Calculated properties

Calculations on Ho6NpO12 [R-3] with HSE06 (remark: 4f levels left out) yield a computed band gap Eg of 3.82 eV.
Calculations on MgSb₂Se₄ [R3̄m] with HSE06, with r2SCAN's spin-orbit correction yield a computed absorber energy bandgap (Eg) in the photodiode of 0.66 eV.
With r2SCAN, we obtain for pyrochlore Mn₂Y₂O₇ a K0 of 211 GPa.
Calculations on Ga₂SbSe₄ [P4/nnc] with phonons at Γ and the response to a field (r2SCAN+rVV10) yield a static dielectric constant εs (AMSET input) of 21.1 and an effective POP energy of 22 meV.